Computed values

When an O atom (bonded to 3 Ga and 1 Zn; 2.92 Å from the defect) at an O vacancy (charge 0; the missing O was bonded to 1 In and 2 Ga; nearest metals Ga at 1.3 Å, Ga at 1.7 Å, In at 2.5 Å, Ga at 3.1 Å and Ga at 3.4 Å) in amorphous phase of In-Ga-Zn-O with 1:4:1 cation stoichiometry is calculated with LAK on r²SCAN geometries (remark: such values missed their lab check; a learned potential made the glass), the ¹⁷O quadrupolar coupling constant C_Q is 2.53 MHz.

We ran a collision-limit estimate on r²SCAN-D4//PBE0-D3(BJ) on the gas-phase reaction SnCl3(OEt) → SnCl2(OEt) + Cl (remark: not checked against measurements) and found that its log10 of the upper limit to the high-pressure-limit rate constant (s⁻¹) at 200 °C is -20.4, its log10 of the upper limit to the high-pressure-limit rate constant (s⁻¹) at 300 °C is -13.9 and its log10 of the upper limit to the high-pressure-limit rate constant (s⁻¹) at 400 °C is -9.3.

We ran r²SCAN on F on O's site in amorphous Ga-Zn oxide (Ga:Zn = 2:1) (charge -1, as a fluoride ion, with two electrons trapped near it, with F bonded to Ga at 2.09 Å, Zn at 2.10 Å, Ga at 2.15 Å) (remark: a learned potential made the glass) and found that its highest harmonic frequency from a partial Hessian of the defect atoms only is 322 cm-1 and its net atomic charge of that F from Bader analysis is -0.81 e.

When interstitial oxygen just below the silicon-terminated (111) surface of CoSi₂ (oxygen overlayer of 4.0 atoms/nm² (2 per cell), most loosely bound atom at its most stable interstitial site 2.58–5.16 Å deep, others left adsorbed) is calculated with rev-vdW-DF2 (remark: a whole plane shifted sideways, so it may depend on the slab's size), the Δz of O from the topmost clean-surface atoms (positive outward) is -3.61 Å, the distance from the oxygen atom to its nearest silicon neighbor is 1.70 Å, the distance from the oxygen atom to its nearest cobalt neighbor is 1.88 Å, the shortest distance from this oxygen atom to another oxygen atom of the layer is 5.92 Å and the QTAIM charge of O is -1.55 e.

We ran GGA-PBEsol on the band of the O-H stretch of hydrogen-bonded OH bonded to two Al (one mode per cell) on Al₂O₃ (amorphous, surface OH: 7.2 nm⁻²) (1.1 nm² supercell) (remark: not checked against measurements; one small patch, and a learned potential made the glass; rough, from few k-points) and found that its per-cell infrared absorption intensity summed over x and y in the surface plane is 1400 km/mol.

We ran PBE0-D3(BJ) on gaseous Sc(NCO)3 and found that its d(Sc-N), centre to ligand is 1.977 Å, its IAO charge on the central Sc is 1.51 e and its Bader charge of the central Sc atom is 2.13 e.

When gas-phase Mo(CO)(NH₃) fragmentation yielding Mo(CO) and NH₃ is calculated with r²SCAN-D4//ωB97X-D3(BJ) (remark: not checked against measurements), the 0 K bond dissociation energy is 1.14 eV.

We ran RPBE//rev-vdW-DF2 on the dissociation step *I2 → 2 *I on the (110) facet of IrAl terminated by both Al and Ir (remark: no saddle, as the path falls straight to the products; a reactant or product has no intact minimum) and found that its energy of the highest point on the proposed path relative to the gas-phase reactant is -0.57 eV.

We ran PBE0-D3(BJ) on gaseous ZrF2Cl2 and found that its d(Zr-F), centre to ligand is 1.878 Å, its d(Zr-Cl), centre to ligand is 2.332 Å, its IAO charge on the central Zr is 1.65 e and its Bader charge of the central Zr atom is 2.59 e.

When an isolated pair of neutral Zn and Hf atoms (lowest electronic state found, head-on collision, by centre-of-mass energy) is calculated with scalar-relativistic LDA (remark: not checked against measurements), the apsis of the collision at 300 eV is 0.864 Å, the apsis of the collision at 1000 eV is 0.651 Å and the apsis of the collision at 3000 eV is 0.4759 Å.

When the gas-phase ligand exchange Ir(acac)(CO)2 + AlCl3 → IrCl(CO)2 + Al(acac)Cl2 (acac: acetylacetonate) is calculated with PBE0-D3(BJ)//ωB97X-D3(BJ) (remark: not checked against measurements), the enthalpy of the singlet transition state for step 1 of 2 relative to the separated reactants at 298 K is -82.3 kJ mol⁻¹.

When MgCp2 adsorbed on Mo(110), with half a layer of O in threefold hollows (2×1) (molecular adsorption, coverage 0.89 nm⁻²) is calculated with vdW-DF2 (remark: not checked against measurements; partly dissociated, with a bond stretched by over 18%), the E_slab+ads − E_slab − E_ads,free is -1.32 eV.

When Ni(EtCp)2 adsorbed on Al/Ni-terminated NiAl(110) precovered with 12.2 Al per nm² (1.64 nm² cell) is calculated with optB88-vdW//rev-vdW-DF2 (remark: the same calculation in rev-vdW-DF2 missed its lab check on clean surfaces; it binds differently on the clean surface), the adsorption energy difference from the bare surface (positive if weaker) is -0.56 eV.

We ran r²SCAN+rVV10 on La substituting for Hf at the 180° domain wall on (010) in ferroelectric orthorhombic (Pca2_1) Hf₀.₅Zr₀.₅O₂ (wall: locally Pbca with tetragonal pattern reversed and polar layers in register, cation order: alternating planes along c, charge: -1, defect position: (0, 0, 0) in nonpolar parent cell, wall area per defect: 53 Å², wall motion: O crosses cation plane) (remark: not checked against measurements; uncorrected for its images' field, which can attract the wall) and found that its energy barrier for the domain wall to step through the defect in the easier direction is 0.745 eV, its migration barrier for the domain-wall step through the defect, harder direction is 0.838 eV, its overall DW propagation barrier across the defect site (easier direction) is 0.855 eV and its ΔE_barrier for the DW to pass the defect, overall, harder direction is 0.934 eV.

When a substrate-free HfO₂ film with a thickness of 6 cation layers, cut parallel to the (001) plane of the polar Pca21 crystal (polar axis ∥ c, 1×2 cell (52 Å²), OH⁻ adsorption on the (+) face and H⁺ adsorption on the (−) face, 1 each per cell) is calculated with r²SCAN+rVV10 (remark: not checked against measurements), the average bond length in cation layer 1 from the positive polar surface is 2.067 Å, the average bond length in cation layer 2 from the positive polar surface is 2.126 Å, the average bond length in cation layer 3 from the positive polar surface is 2.117 Å, the average bond length in cation layer 4 from the positive polar surface is 2.120 Å, the average bond length in cation layer 5 from the positive polar surface is 2.130 Å and the average bond length in cation layer 6 from the positive polar surface is 2.057 Å.

We ran RPBE//rev-vdW-DF2 on CHCHO adsorbed on Ni(111) (remark: the same calculation in rev-vdW-DF2 missed its lab check) and found that its formation energy relative to CH₄(g), H₂O(g) and H₂(g) is 3.42 eV.

We ran r²SCAN on an O vacancy with added H near the interface of amorphous Al2O3 on amorphous InGaZnO4 (2.0 Å into the amorphous Al2O3 from interface 2) (remark: one site in one model; the passivant doesn't stay bonded at the defect; this method missed its lab check) and found that its d(O-H), q = +3 is 0.960 Å, its O-H stretch harmonic vibrational frequency in the +3 charge state is 3833 cm-1, its anharmonic O-H stretch LVM frequency, charge state +3 is 3664 cm-1, its harmonic O–²H stretching frequency, charge state +3 is 2790 cm-1 and its anharmonic O-D stretch wavenumber at charge state +3 is 2700 cm-1.

When an O atom (bonded to 1 In and 4 Zn; 2.95 Å from the defect) at an O vacancy holding one H (charge +1; as H on metal; the missing O was bonded to 1 In and 3 Zn; nearest metals Zn at 2.0 Å, Zn at 2.0 Å, In at 2.4 Å, Zn at 2.4 Å and Zn at 3.2 Å) in amorphous InZnO_x (In/Zn = 1/3) is calculated with r²SCAN (remark: such values missed their lab check; a learned potential made the glass), the ¹⁷O quadrupolar coupling constant C_Q is 1.64 MHz and the EFG asymmetry parameter η is 0.86.

We ran LAK on V8N (P42/mnm) (r2SCAN structure) and found that its ballistic conductance per unit area across the (001) plane is 1.05 ×10¹⁵ S/m², its ballistic conductance per unit area across the (100) plane is 0.616 ×10¹⁵ S/m², its ballistic conductance per unit area across the (110) plane is 0.631 ×10¹⁵ S/m², its ballistic conductance per unit area across the (101) plane is 1.01 ×10¹⁵ S/m² and its ballistic conductance per unit area across the (111) plane is 0.981 ×10¹⁵ S/m².

We ran rev-vdW-DF2 on the band of the Ge-H stretch of GeH bonded to three Ge (2 modes per cell) at the reacting site after the step PH3(g) → PH2* + H* (at two bonded surface atoms (bare Ge and bare Ge)) on H-terminated Ge(110) (apart from the reaction site) (1.4 nm² supercell) (remark: the product may have lower forms) and found that its intensity-weighted harmonic frequency ΣI_iω_i/ΣI_i is 1955 cm-1.

When the aqueous cleavage of the Ti-N bond of Ti(OH)3-NHTi(OH)3 (a cluster model of the oxidised surface of a nitride of Ti) by Cl⁻ (3 further explicit waters, etchant at 1 mol/L, a path on which the metal first binds the new group) is calculated with r²SCAN-D4/SMD//B3LYP-D4 (remark: this method missed its lab check; the change with temperature is unreliable; a lower path may exist; the metal has fewer neighbors than in many solids, so may react far more easily than its film; the metal may hold too few waters; ωB97M-V's barriers on metals are below measured ones; forms with a further bridge, which can be much lower, were left out), the common logarithm of the transition-state theory (TST) rate per bond per second in 1 molar etchant at 80 °C is -0.8.

When the reaction Ga(CH3)3(g) → Ga(CH3)2* + CH3* (dissociative adsorption; Ga(CH3)2 goes to the N atom and CH3 to the Ga atom) at two bonded surface atoms (bare Ga and bare N) on GaN(112̄0) clean surface (surface cell area 1.14 nm²) is calculated with r²SCAN+rVV10 (remark: not checked against measurements), the E_rxn (product vs. separated reactants) is -2.10 eV.

We ran CCSD(T)//PBE0-D3(BJ) on the gas-phase reaction IrH(CO)4 → IrH(CO)3 + CO (remark: not checked against measurements) and found that its molar reaction enthalpy at 298 K is 92.7 kJ mol⁻¹.

We ran rev-vdW-DF2 on the reaction Ta((CH3)3CN)(N(CH3)2)2(NH3)* → Ta((CH3)3CN)(HN(CH3)2)(N(CH3)2)(NH2)* on N-terminated ε-TaN(10-11) (remark: this method puts whole depositions too far uphill) and found that its energy of reaction with all species adsorbed separately is -0.29 eV.

We ran r²SCAN+rVV10 on polar orthorhombic (space group No. 29) Hf₀.₅Zr₀.₅O₂ co-substituted with La (6.25% of cation sites) and Al (6.25% of cation sites) plus compensating O-site vacancies (3.12% of O sites) (fully relaxed, single Hf₁₄Zr₁₄La₂Al₂O₆₂ SQS) (remark: not checked against measurements; the polar phase is strongly distorted) and found that its ⟨ε∞⟩ is 4.73.

When a Si atom (bonded to 3 Si at 2.33 to 2.36 Å and 1 Ge at 2.43 Å; 0.9 Å into the Si0.75Ge0.25 from the interface) in a stack of Si₀.₇₅Ge₀.₂₅(110)/SiO₂ heterostructure with the Si₀.₇₅Ge₀.₂₅ epitaxially strained to Si is calculated with PBEsol ΔSCF on HSE06 geometries (remark: atoms' shifts narrowly missed their lab check; one small model of the interface; the frozen core made Si's shifts 12% too large in test molecules), the Si 2p core-level shift with respect to the mean binding energy in the Si₀.₇₅Ge₀.₂₅ interior is -0.20 eV, the ΔEB(Si 2p, initial state) relative to the Si₀.₇₅Ge₀.₂₅ interior mean is -0.35 eV and the screening contribution to the Si 2p binding energy shift relative to the average in the Si₀.₇₅Ge₀.₂₅ interior is 0.15 eV.

We ran ωB97M-V/C-PCM//B3LYP-D4 on the wet chemical oxidation of the Ga-As bond in GaAs (cluster model Ga(OH)₂(H₂O)-AsH₂) by aqueous Br₂ (stepwise oxidative pathway, 1 M etchant, 3 added explicit waters) (remark: this method missed its lab check; the change with temperature is unreliable; rough, as its top isn't a saddle; the metal has fewer neighbors than in many solids, so may react far more easily than its film; the metal may hold too few waters; ωB97M-V's barriers on metals are below measured ones) and found that its common logarithm of the transition-state theory (TST) rate per bond per second in 1 molar etchant at 80 °C is 10.4.

We ran B3LYP-D4/C-PCM on the third transition state in the aqueous cleavage of the Al-O bond of Al(OH)2(H2O)-OSi(OH)3 (a cluster model of a silicate of Al) by HF2⁻ with NH4⁺ (3 further explicit waters, etchant at 1 mol/L, its parts already together, a path on which the metal first binds the new group; at this point: H transfer) and found that its r(Al–O_leaving) is 1.962 Å and its absolute value of the imaginary frequency is 476 cm-1.

We ran PBEsol (partly with r²SCAN force constants) + T-matrix and Boltzmann transport on the O vacancy in cubic magnesium oxide (MgO) (Fm3̄m) (q = +2, defect density 1×10²⁰ cm⁻³, without phonon-carrier scattering) (remark: the same calculation in r2SCAN missed its lab check on dopants that give free carriers; the defect's scattering is probably a little low; a lower structure may have been missed; this charge state may not be the stable one) and found that its loss of lattice thermal conductivity (LTC) at 300 K is 22 % and its increase in inverse thermal conductivity at 300 K is 5.4 m K/kW.

We ran ωB97M-V//r²SCAN+rVV10 on the reaction SiH2(g) → SiH2* (addition to dangling bonds; the Si atom bridges the two sites) at two neighbouring atoms of a step's edge (bare C and bare C) on otherwise H-terminated 4H-SiC(0001) with bilayer steps (surface cell area 2.62 nm²) (remark: r2SCAN+rVV10 missed its lab check on barriers; a lower path may exist; a spin crossing wasn't calculated) and found that its transition-state energy relative to the adsorbed state is 0.13 eV and its activation energy of the reverse reaction is 0.60 eV.

We ran r²SCAN+rVV10 on a free-standing (011) slab of monoclinic (P21/c) Hf₀.₅Zr₀.₅O₂ with 8 cation layers (layer-by-layer Hf/Zr alternation, 1 O-to-NH substitution(s) per surface in a 38 Å² cell) (remark: not checked against measurements; sensitive to the arrangement of H) and found that its cation Bader charge averaged over cation layer 1 (layer 1 at the face with the higher vacuum level) is 2.57 e, its cation Bader charge averaged over cation layer 2 (layer 1 at the face with the higher vacuum level) is 2.63 e, its cation Bader charge averaged over cation layer 3 (layer 1 at the face with the higher vacuum level) is 2.66 e, its cation Bader charge averaged over cation layer 4 (layer 1 at the face with the higher vacuum level) is 2.66 e, its cation Bader charge averaged over cation layer 5 (layer 1 at the face with the higher vacuum level) is 2.66 e and its cation Bader charge averaged over cation layer 6 (layer 1 at the face with the higher vacuum level) is 2.66 e.

We ran PBEsol + Kubo-Greenwood on chemical (antisite) disorder in tetragonal titanium trialuminide (Al₃Ti) (I4/mmm) (Al3Ti-type structure, Bragg-Williams order parameter 0.89, 1 for perfect order and 0 for a random alloy, static atoms, direction-averaged) (remark: not checked against measurements) and found that its residual electrical resistivity is 104 micro-ohm cm.